DFT results

r2SCAN+rVV10 predicts that La3Sb in Pm-3m has a R at λ = 450 nm of 39 %, a R at λ = 550 nm of 63 %, a R at λ = 633 nm of 69 % and a R at λ = 650 nm of 68 %.